According to r2SCAN+rVV10, the (101) surface of Ga5As4 (I-4m2) has a surface energy of 0.79 J/m². At the DFT (r2SCAN) level, the (001) surface of Co3Ni2Pt (C2) shows a surface energy of 1.67 J/m². At the DFT (r2SCAN) level, the (111) surface of HfGaAl2 (P4/mmm) shows a surface energy of 0.88 J/m². According to r2SCAN+D4, the (0001) surface of HgSbAs (R3m) has a surface energy of 0.17 J/m². At the DFT (r2SCAN) level, the (102) surface of Ru4Ta3O14 (P42/mnm) shows a surface energy of 1.72 J/m². According to DFT (PBEsol), the (301) surface of NbNi8 (I4/mmm) has a surface energy of 2.42 J/m². At the DFT (PBEsol) level, the (0001) surface of YHf2ZrN4 (R-3m) shows a surface energy of 2.44 J/m². At the r2SCAN+rVV10 level, the (102) surface of Hg2CdZn2Be3Te8 (P-4) shows a surface energy of 0.41 J/m². According to DFT (r2SCAN), the (100) surface of ZrSn2 (Fddd) has a surface energy of 1.11 J/m². At the DFT (r2SCAN) level, the (001) surface of Al3F11 (P21/c) shows a surface energy of 0.87 J/m². According to DFT (r2SCAN), the (100) surface of TlInCl2 (P213) (remark: perhaps lowered by a distortion) has a surface energy of 0.16 J/m². According to DFT (r2SCAN), the (031) surface of Li2Mg11Cd4Ge2Te18 (C222) has a surface energy of 0.30 J/m². According to DFT (r2SCAN), the (011) surface of KGa3O5 (P212121) has a surface energy of 0.86 J/m². According to DFT (r2SCAN), the (001) surface of Ca3SnTe5 (I-4m2) has a surface energy of 0.08 J/m². At the DFT (r2SCAN) level, the (10-12) surface of Bi6Al5IrW6O36 (P321) (remark: perhaps lowered by a distortion) shows a surface energy of 0.65 J/m². At the r2SCAN+rVV10 level, the (001) surface of Li2MgGeSe4 (I-42m) shows a surface energy of 0.53 J/m².